Co3Fe5 (Im-3m) | phonons alone in PBEsol, with the spins held in order, at 300 K | resistivity due to electron-phonon scattering at 300 K: 2.77 micro-ohm cm | phonon-limited electron mean free path at 300 K: 54.2 nm